Computed values

At the DD-PBE0 on HSE06 geometries level, a Mn_Zr center in m-ZrO₂ (charge -2, spin 5/2, about C1 symmetry, nucleus: O with 3 Zr at 2.11 to 2.20 Å and 1 Mn at 2.23 Å, 2.23 Å from the atom with the most spin, mean of 2 alike) shows a ¹⁷O A_iso of -6.04 MHz, an A_dip(¹⁷O) (A∥ = A_iso + 2A_dip) of -0.92 MHz, a quadrupolar coupling constant χ of oxygen-17 of -0.67 MHz and a Voronoi spin population of the atom of 0.036 electrons.

According to LAK on r2SCAN geometries, an O atom (bonded to 2 Ga and 1 Zn; 2.52 Å from the defect) at an O vacancy (charge +2; the missing O was bonded to 1 Ga and 2 Zn; nearest metals Zn at 2.1 Å, Zn at 2.1 Å, Ga at 2.5 Å, Zn at 2.9 Å and Zn at 3.3 Å) in amorphous Ga-Zn oxide (Ga:Zn = 1:2) (remark: such values missed their lab check; a learned potential made the glass; includes a lasting rearrangement of the glass) has a C_Q(¹⁷O) of 5.36 MHz.

At the HSE06 level, a near-interface interstitial H atom in the Al₂O₃-on-Al₀.₂₅Ga₀.₇₅N(0001) stack (5.0 Å into the Al0.25Ga0.75N from interface 2, the N face, (000-1), of Al0.25Ga0.75N against Al2O3, bonded to 1 N at charge +1, bonded to 2 Al + 1 Ga at charge -1) (remark: one site in one model; one charge is only metastable; this method missed its lab check) shows a +1/0 trap level above the Al₀.₂₅Ga₀.₇₅N valence band edge of 4.43 eV, an EC − Et (+1/0, Al₀.₂₅Ga₀.₇₅N) of -0.71 eV, an E(+1/0) − EV, with EV of amorphous Al₂O₃ of 5.47 eV and a depth of the (+1/0) defect level below the conduction band edge of amorphous Al₂O₃ of -0.04 eV.

According to HSE06-D3(BJ)//r2SCAN+rVV10, the reaction Zr(OiPr)3* + F* → ZrF(OiPr)3(g) at the added Zr atom (originally bonded to 6 F) on β-ZrF₄(100) decorated with a single ZrF₄ unit (1.54 nm² slab cell) (remark: not checked against measurements) has an E_des of the etch product of 2.42 eV.

According to ωB97M-V//ωB97X-D3(BJ), the gas-phase dissociation Pd(NH2)(acac)⁺ → Pd(acac) + NH2⁺ (acac: acetylacetonato) (remark: not checked against measurements) has a dissociation energy (T = 0 K) of 5.63 eV.

At the transition-state theory with Eckart tunneling on PBE0-D3(BJ)//ωB97X-D3(BJ) level, the gas-phase ligand exchange Ti(N(CH3)2)3Cp + Zn(C2H5)2 → Ti(N(CH3)2)2(C2H5)Cp + Zn(N(CH3)2)(C2H5) (remark: not checked against measurements; part of the path wasn't followed, so the barrier may be higher) shows a log10 rate constant (cm3 molecule-1 s-1, 100 °C, high-P limit) of -28.8, a log10 rate constant (cm3 molecule-1 s-1, 200 °C, high-P limit) of -26.5, a log10 rate constant (cm3 molecule-1 s-1, 300 °C, high-P limit) of -24.9 and a log10 rate constant (cm3 molecule-1 s-1, 400 °C, high-P limit) of -23.7.

At the r2SCAN level, Bi on Ta's site in amorphous Ta50C25N25 (mean over sites) (remark: a learned potential made the glass) shows an electrons lost by Bi according to Bader charge analysis of 0.17 e, a V_Bader(Bi) of 21.8 Å3, an atomic magnetic moment of Bi of 0 μB and a minimum interatomic distance to Bi of 2.44 Å.

At the r2SCAN with HSE06 band edges level, Ba on Li's site in ferroelectric LiTaO3 (space group R3c) (with the pure elements as reservoirs) (remark: not converged with the cell's size; not checked against measurements) shows a defect formation enthalpy with the Fermi energy at midgap of 0.14 eV and a thermodynamically stable charge state at EF = E_VBM + Eg/2 of 1 e.

According to HSE06-D3//r2SCAN+rVV10, Hf(NMe2)4 adsorbed on Ge(100)-(2×1), with one SH and one H on each dimer, and every SH on the same side of the row (coverage 0.78 per nm², reacted: HfC8H25N4 (with H from the surface, on S)) (remark: not checked against measurements; other products may be lower) has an adsorption energy of the reacted state relative to the gas-phase molecule (negative if exothermic) of -1.60 eV.

According to r2SCAN+rVV10, the band of the Mo-O stretch of O bonded to Mo and Si (mixed with the Si-O stretch of O bonded to Mo and Si; one mode per cell) at the reacting site before the step O-MoCl4* + SiH4 → O-MoHCl3* + SiH3Cl (earlier: MoCl5 binds at O-H and loses Cl as HCl) on OH-terminated α-cristobalite SiO₂(101) with 4.9 single Si-OH groups per nm² (1.6 nm² per periodic cell) has a ⟨d⟩ of the stretching bonds of 1.791 Å, an axial component of the bond's Cartesian interatomic force constant of 28.7 eV/Å² and a proportion of the band due to the named motion of 40 %.

At the one-shot HSE06 on r2SCAN+rVV10 orbitals and geometries level, a free-standing Hf₀.₅Zr₀.₅O₂ slab (parent phase: polar orthorhombic Pca21, orientation: (010), cation layers: 6) (P ∥ c, alt. Hf/Zr planes, O swapped for 2 F on both sides, 1× per side per 27 Å²) (remark: not checked against measurements; the bare film is only metastable) shows an oxygen-to-fluorine substitution energy of the bare film per O replaced by 2 F (reactant HF, byproduct H₂O, negative if favorable) of -2.466 eV and a change in ionization potential relative to the bare film (from the bulk VBM, averaged over both surfaces) of 1.19 eV.

At the optB86b-vdW on r2SCAN geometries level, a Be_Ta center in hexagonal TaB₂ (space group #191) (remark: not checked against measurements) shows a heat of solution of beryllium (references: bulk Be and bulk Ta) of 1.85 eV.

At the LDA level, a periodic (111) heterostructure of alternating B1-phase MgO and ZnO layers (2/2 cation-plane sequence, zero-stress R-3m monodomain, pseudocubic convention a ≤ b ≤ c, fixed-strain response at 0 K) (remark: not checked against measurements; r2SCAN+rVV10 misses the rise in permittivity seen in real (Be,Mg)O films) shows a mean static relative permittivity of 15.4, an out-of-plane static relative permittivity of 13.6, an a-axis static dielectric constant of 15.4, a static permittivity εb of 15.4 and a total (ionic + electronic) dielectric constant in the c direction of 15.4.

At the r2SCAN level, an O atom (bonded to 3 In and 1 Zn; to 2 In and 2 Zn without the defect; 1.91 Å from the defect) at an O vacancy holding two H (charge +2; as one H on metal and a hydroxyl; the missing O was bonded to 1 In and 3 Zn; nearest metals Zn at 1.7 Å, In at 1.9 Å, Zn at 2.2 Å, Zn at 2.7 Å and In at 3.3 Å) in amorphous In-Zn oxide (In:Zn = 1:2) (remark: such values missed their lab check; a learned potential made the glass) shows a C_Q(¹⁷O) of 2.85 MHz and an electric-field-gradient (EFG) asymmetry η of 0.83.

According to LDA on rescaled PBEsol geometries, the (433) surface of W (space group Im-3m) (unreconstructed, vicinal to (211)) (remark: not checked against measurements) has a specific surface energy of 4.0 J/m2. In experiments on W (Im-3m), the mean surface energy is 2.9 J/m² (crystal-vapor).

According to r2SCAN+rVV10//rev-vdW-DF2, Cl_ad on the Si-terminated CoSi₂(111) slab already carrying 5.4 N adatoms per nm² (slab cell with a surface area of 1.12 nm²) (remark: the same calculation in rev-vdW-DF2 missed its lab check on clean surfaces; the surface itself rearranges; the layer rearranges into a lower form than its reference; may include a further rebuilding of the surface; the layer is metastable) has an energy of adsorption (negative = exothermic) of -3.35 eV and a ΔΔE_ads vs. clean surface (positive = weaker binding) of 0.02 eV.

According to ωB97M-V//r2SCAN+rVV10, the ligand transfer F* + GaCl3 → Cl* + GaFCl2, which hands Cl to a top Al atom (originally bonded to 3 O and 3 F) on surface-fluorinated α-Al₂O₃(0001), 15.3 F nm⁻² (1.37 nm² slab cell) (remark: not checked against measurements; a surface atom is also pulled from its site; the product has a lower form) has a reaction energy at infinite separation of both reactants and products of 3.11 eV and a reaction energy of the product desorption step of 1.59 eV.

According to rev-vdW-DF2, the band of the O-H stretch of OH bonded to two Zn (one mode per cell) at the reacting site before the step O-H* + WF6 → O-WF5* + HF on amorphous InGaZnO4 with 6.9 OH per nm² (1.2 nm² cell) (remark: not checked against measurements; one small patch, and a learned potential made the glass) has an IR intensity per cell with the field normal to the surface of 18 km/mol.

At the HSE06 level, interstitial N near the interface of amorphous Al2O3 on amorphous InGaZnO4 (1.1 Å into the amorphous InGaZnO4 from interface 1, bonded to 1 Ga + 2 O at charge +3, bonded to 1 Al + 1 Ga + 1 O + 1 Zn at charge -1) (remark: one site in one model; one charge is only metastable; the glass itself may hold the carrier; this method missed its lab check) shows an E(0/-1) − EV, with EV of amorphous InGaZnO₄ of 2.63 eV, a depth of the (0/-1) defect level below the conduction band edge of amorphous InGaZnO₄ of 0.00 eV, an E(0/-1) − EV, with EV of amorphous Al₂O₃ of 2.23 eV and a depth of the (0/-1) defect level below the conduction band edge of amorphous Al₂O₃ of 3.21 eV.

At the r2SCAN level, wurtzite ZnO co-doped with Li (8.33% of cation sites) and Al (8.33% of cation sites) (σ = 0, Zn₄₀Li₄Al₄O₄₈ SQS (one configuration), lowest path found for P reversal of 48 f.u., no constraint on the path) (remark: not checked against measurements) shows a switching barrier Eb of 44.1 meV per formula unit.

At the DD-RSH-CAM level, Ta on Sn's site in alpha-SnO (space group P4/nmm) (remark: an unsure finite-size correction; spin-orbit coupling matters here, and is left out; less sure for a partly filled d or f shell; a charge may not be stable; the host's gap may be too wide; this method missed its lab check) shows a charge-state transition level (2+/+) referenced to the VBM of 0.25 eV.

According to TASK, a near-interface O vacancy complexed with 2 H atoms at a-Al₂O₃/β-Ga₂O₃(-201) (3.1 Å from interface 1 on the amorphous Al₂O₃ side) (remark: one site in one model; the passivant doesn't stay bonded at the defect; its depth differs with its charge; the same calculation in HSE06 missed its lab check) has a (+4/+2) charge transition level above the VBM of β-Ga₂O₃ of 1.91 eV.

At the TASK level, a V_Si defect in the near-interface region of SiO₂-on-Si₀.₇₅Ge₀.₂₅(110) with Si₀.₇₅Ge₀.₂₅ pseudomorphically strained to Si (z = 6.7 Å into Si₀.₇₅Ge₀.₂₅, with z = 0 at interface 1, site surrounded by 2 Ge and 2 Si nearest neighbours) (remark: one site in one model; the same calculation in HSE06 missed its lab check) shows a 0/-1 trap level above the Si₀.₇₅Ge₀.₂₅ valence band edge of 0.40 eV and a -1/-2 trap level above the Si₀.₇₅Ge₀.₂₅ valence band edge of 0.77 eV.

According to r2SCAN on r2SCAN+rVV10 geometries, a C atom (bonded to H, C and S; one of 2 alike) of intact adsorbed thiophene on clean (101) face of TiO₂ in the anatase structure (at a coverage of 0.86/nm²) has a Bader charge on C in the ground state of -0.29 e, a q_Bader(C) with the core hole (hole charge included) of -1.25 e and a change in adsorbate Bader electron population from the ground state to the core-hole state (overestimates electron transfer) of 0.10.